| formula | symmetry | system | method | remark | result |
|---|---|---|---|---|---|
| ZrTiNbN3 | P3m1 | - | DFT-PBEsol | - | lattice parameter along the a axis 3.097 Å; lattice parameter c 7.598 Å; density 7.208 g cm⁻³; average nearest-neighbour interatomic distance 2.170 Å; closest atom–atom distance 2.121 Å |
| (10-10) RuCo surface | P-3m1 | 9.2 Å film | DFT-PBE | - | E_vac − EF 4.7 eV |
| boron nitride (BN) | - | neutral nitrogen monovacancy (V(N)) in a sheet, under +1.6% of biaxial strain in its plane, 32-atom cell | PBE0@PBE | - | computed width of the largest electronic gap close to EF 3.667 eV; computed HOMO-LUMO gap 1.742 eV; total magnetic moment per cell 1 Bohr magnetons; highest spin magnetic moment among all atomic sites 0.042 Bohr magnetons |
| Ba2N | R-3m | (11-20) surface, 5.9 Å film | DFT-PBEsol | - | average DOS within approximately ±0.2 eV of the Fermi level 0.625 states/eV per atom |
| Si2CGe | Pmn2_1 | - | RPBE | doubtful: it includes the strain energy of another functional's geometry | formation energy per atom 0.2 eV atom⁻¹ |
| (001) epsilon-FeSi-type nickel monosilicide surface | - | 8.9 Å film | SevenNet-0 (machine-learned potential) | - | surface energy per unit area 0.6 J/m² |
| TaNbAsP | Imm2 | - | PET-OMAD-S (machine-learned potential) | without LO-TO splitting | ω_max(Γ) 373 cm^-1 |
| Sn3S4Se2 | Cm | sheet, 1 layer | PET-OMat-S+D3(BJ) (machine-learned potential) | - | energy of cleavage 0.3 J/m² |